Calculated properties

Al2Fe2Co in C2/m; DFT (PBEsol) (remark: doubtful: it includes the strain energy of another functional's geometry); alloy formation enthalpy from the I4/m parent compounds Fe₄Co and Al₄Co -133.5 meV/atom